DFT results

Compound	System	Theory	Remark	Result
low-cristobalite SiO₂ (101) facet terminated by single silanols at 4.9/nm²	C atom (bonded to H and 3 C; one of 3 alike) of intact adsorbed Al(iBu)3, coverage 0.61 × 10¹⁴ cm⁻²	HSE06 ΔSCF on r2SCAN+rVV10 geometries	not checked against measurements	core-level C 1s binding-energy shift (relative to C bonded to H and 3 C in gaseous Al(iBu)3) -0.64 eV
pristine (001) facet of m-HfO₂	C atom (bonded to F and 2 C, and to Hf of the surface) of intact adsorbed hexafluorobutadiene, coverage 0.95 × 10¹⁴ cm⁻²	PBEsol ΔSCF on r2SCAN+rVV10 geometries	not checked against measurements; the surface is metastable, as it has a lower form; at best metastable, as a reacted form is lower; a bond of the surface opens	core-level C 1s binding-energy shift (relative to C bonded to 2 C and F in gaseous C4F6) -2.17 eV
(0001)-oriented α-Al₂O₃ with its surface hydroxylated to 15.3 bridging OH per nm²	C atom (in C2H6AlO; bonded to 3 H and Al) of the adsorbed product of the step O-AlMe2* + H2O2 → O-AlMe(OMe)* + H2O (earlier: AlMe3 monomer binds at O-H and loses Me as CH4), coverage 0.73 × 10¹⁴ cm⁻²	PBEsol ΔSCF on r2SCAN+rVV10 geometries	not checked against measurements; the product may have lower forms	core-level C 1s binding-energy shift (relative to C bonded to 3 H and Al in gaseous AlMe3) -1.68 eV